Simulation summary

pristine aluminum (111) substrate, O atom (in CO; bonded to C) of the adsorbed product of the step W(CO)6 → W(CO)5* + CO*, 0.91 nm⁻² coverage; RPBE ΔSCF on r²SCAN+rVV10 geometries (remark: its lab check passed, but had no case like this; the product may have lower forms); O 1s core-level binding energy (CLBE, Fermi-level reference, aligned to one measured peak): 532.58 eV
an extra Mg atom in amorphous SrTiO3, charge +2, Fermi level at mid-gap, mean over cells' lowest sites; r2SCAN meta-GGA (remark: not checked against measurements; a learned potential made the glass); heat of solution relative to bulk Mg: -3.38 eV; solution energy relative to a free magnesium atom: -5.09 eV
pristine Ir(111) slab, band of the bend of CH bonded to two C and Ru (mixed with the C-C stretch of CH bonded to two C and Ru; the 3rd highest in wavenumber of 6 such; 2 modes per cell) at the reacting site after the step RuCp2 → Ru(C5H5)* + C5H5*, cell covering 1.0 square nanometres; DFT (PBEsol) (remark: such values missed their lab check in r2SCAN+rVV10; the product may have lower forms); harmonic band position averaged over modes with intensities as weights: 1038 cm⁻¹
alpha-W, diffusion of the Zr$_{W}$-Vac$_{W}$ complex, path: the lowest for long-range travel; DFT (PBEsol); migration energy: 1.77 eV